{"formula": "B-Ta2O5", "sg": "C2/c", "xc": "r2SCAN", "shear modulus [GPa]": 78, "Young's modulus [GPa]": 197, "lab value": "Ta2O5 (amorphous): Young's modulus = 140 GPa (500 nm thick deposited film, nanoindentation); Ta2O5 (phase not stated): shear modulus = 58 GPa (effective C44 of textured sputtered film, surface acoustic waves)"}
{"formula": "cubic La3InO6", "sg": "Ia-3, #206", "xc": "r2SCAN", "shear modulus [GPa]": 37.9, "Young's modulus [GPa]": 103}